## C11H12O5N2 in P1
r²SCAN+rVV10 shifted to the HSE06 gap results
long-wavelength index of refraction: 1.72
high-frequency relative permittivity: 2.97
real refractive index (589 nm): 1.77
birefringence in the long-wavelength limit: 0.233
birefringence at 589 nm: 0.264
Abbe number: 21

## K2HgSn in Cmcm
r²SCAN shifted to the HSE06 gap results
long-wavelength index of refraction: 3.65
high-frequency relative permittivity: 13.3
real refractive index (589 nm): 4.30
birefringence in the long-wavelength limit: 0.862
birefringence at 589 nm: 3.193
optical absorption edge at 1 μm⁻¹ (direct transitions only): 0.55 eV

## Ca1 I1 S2 Sb1 in No. 12
r²SCAN+rVV10 shifted to the HSE06 gap results
long-wavelength index of refraction: 2.60
high-frequency relative permittivity: 6.78
real refractive index (589 nm): 2.88
birefringence in the long-wavelength limit: 0.299
birefringence at 589 nm: 0.478
optical absorption edge at 1 μm⁻¹ (direct transitions only): 1.95 eV

## Cs1 O8 Ti1 W2 in No. 12
r²SCAN+U shifted to the HSE06 gap results
long-wavelength index of refraction: 1.82
high-frequency relative permittivity: 3.33
real refractive index (589 nm): 1.90
birefringence in the long-wavelength limit: 0.045
birefringence at 589 nm: 0.090
optical absorption edge at 1 μm⁻¹ (direct transitions only): 2.48 eV

## Ag1 Ga1 I4 O12 in No. 2
r²SCAN+rVV10 shifted to the HSE06 gap results
long-wavelength index of refraction: 2.08
high-frequency relative permittivity: 4.34
real refractive index (589 nm): 2.14
birefringence in the long-wavelength limit: 0.152
birefringence at 589 nm: 0.169
Abbe number: 25

## Be1 F4 In1 Rb1 in No. 11
r²SCAN shifted to the HSE06 gap results
long-wavelength index of refraction: 1.65
high-frequency relative permittivity: 2.72
real refractive index (589 nm): 1.71
birefringence in the long-wavelength limit: 0.133
birefringence at 589 nm: 0.199
Abbe number: 13

## C12H16CuN4O4 in P21/c
r²SCAN+rVV10 shifted to the HSE06 gap results
long-wavelength index of refraction: 1.61
high-frequency relative permittivity: 2.59
real refractive index (589 nm): 1.63
birefringence in the long-wavelength limit: 0.070
birefringence at 589 nm: 0.074
Abbe number: 45

## Ca1 F5 La1 in No. 15
r²SCAN shifted to the HSE06 gap results
long-wavelength index of refraction: 1.54
high-frequency relative permittivity: 2.39
real refractive index (589 nm): 1.55
birefringence in the long-wavelength limit: 0.034
birefringence at 589 nm: 0.035
Abbe number: 90

## Ho(SO4)(OH) in P21/c
r²SCAN shifted to the HSE06 gap results
long-wavelength index of refraction: 1.70
high-frequency relative permittivity: 2.89
real refractive index (589 nm): 1.71
birefringence in the long-wavelength limit: 0.013
birefringence at 589 nm: 0.014
Abbe number: 75

## ilmenite-type MnSnO3
r²SCAN+U shifted to the HSE06 gap results
long-wavelength index of refraction: 1.97
high-frequency relative permittivity: 3.89
real refractive index (589 nm): 2.02
birefringence in the long-wavelength limit: 0.045
birefringence at 589 nm: 0.051
optical absorption edge at 1 μm⁻¹ (direct transitions only): 3.09 eV

## Gd1 Li1 Pb1 Se3 in No. 12
r²SCAN+rVV10 shifted to the HSE06 gap results
long-wavelength index of refraction: 2.91
high-frequency relative permittivity: 8.45
real refractive index (589 nm): 3.32
birefringence in the long-wavelength limit: 0.194
birefringence at 589 nm: 0.421
optical absorption edge at 1 μm⁻¹ (direct transitions only): 2.44 eV

## Dy1 S2 Tl1 in No. 166
r²SCAN+rVV10 shifted to the HSE06 gap results
long-wavelength index of refraction: 2.59
high-frequency relative permittivity: 6.70
real refractive index (589 nm): 2.77
birefringence in the long-wavelength limit: 0.079
birefringence at 589 nm: 0.099
optical absorption edge at 1 μm⁻¹ (direct transitions only): 3.23 eV